Calculated properties

Formula	Symmetry	System	Functional	Remark	Result
α-Al2O3	R-3c	Zr incorporated on the Al sublattice next to Zr incorporated on the Al sublattice (ZrAl–ZrAl), ground-state structure at each charge state q	DD-r²SCAN	not checked against measurements	relaxation volume ΔV_rel of the +1 charge state, Fermi energy at the valence band edge 22.1 Å³; charge-state +1 relaxation volume, Fermi level pinned to the conduction band edge 30.2 Å³
GaN	-	Mg incorporated on the Ga sublattice next to F incorporated on the N sublattice (MgGa–FN), ground-state structure at each charge state q	r²SCAN	not checked against measurements	relaxation volume ΔV_rel of the -1 charge state, Fermi energy at the valence band edge 7.1 Å³; charge-state -1 relaxation volume, Fermi level pinned to the conduction band edge 1.4 Å³; sensitivity of the defect formation energy to biaxial tensile strain in the (001) plane, charge state -1, electron chemical potential at the VBM -34 meV/%; dE_f/dε for uniaxial stress ∥ [100] (ε > 0 in tension, q = -1, E_F = E_VBM, min. over orientations) -53 meV/%; max. dE_f/dε over orientations (uniaxial stress ∥ [100], tensile ε > 0, q = -1, E_F = E_VBM) 48 meV/%